Computed values

tetragonal ordered CdSe0.4Te0.6 [#119], pressurized to 1 GPa by GGA-PBEsol → mean atomic volume 31 Å³/atom
monoclinic LiAg7O4 [#12], (100) plane strained biaxially by +1.5% by GGA-PBEsol → mean atomic volume 17 Å³/atom